Calculated properties

At the r2SCAN+rVV10 level, CsTb₂Ag₃Se₅ in Cmcm (remark: 4f levels left out) shows an energy above hull (E_hull) of 0.0 meV per atom and a density of 6.78 g/cc.
According to DFT-r2SCAN, BaMg₅In₂ in Immm has a cell volume per atom of 27.8 Å³ per atom.